According to HSE06 ΔSCF on r²SCAN geometries, an In atom (with a share of the trapped electrons; neighbours O at 2.06, 2.08, 2.19 and 2.52 Å; nearest metal In at 2.77 Å; 2.0 Å from the defect) at an O vacancy holding one H (charge -1; as H on metal; the missing O was bonded to 4 In; nearest metals In at 1.9 Å, In at 2.0 Å, In at 2.3 Å, In at 2.9 Å and Zn at 3.7 Å) in a-InZnO (In:Zn = 5:1) (remark: not checked against measurements; a learned potential made the glass; it may ionize in a larger cell; metals trap two of the electrons, and in HSE06 such forms are almost never as stable as charge +1; without the cell's charged background, about 0.2 eV higher per unit of positive charge) has a ΔE_B(In 3d) with respect to the pristine-film In average of -0.77 eV.

According to LAK ΔSCF on r²SCAN geometries, an In atom (with a share of the trapped electrons; neighbours O at 2.07, 2.16, 2.23 and 2.24 Å; nearest metal In at 2.91 Å; 1.88 Å from the defect) at an O vacancy with one H 2.5 Å away (charge -1; as H on metal; the missing O was bonded to 4 In; the metals nearest to the vacant site are In at 1.6 Å, In at 1.9 Å, In at 2.4 Å, In at 2.6 Å and Zn at 3.6 Å) in a-InZnO (In:Zn = 2:1) (remark: not checked against measurements; a learned potential made the glass; it may ionize in a larger cell; metals trap two of the electrons, and in HSE06 such forms are almost never as stable as charge +1; without the cell's charged background, about 0.2 eV higher per unit of positive charge) has a ΔE_B(In 3d) with respect to the pristine-film In average of -0.37 eV.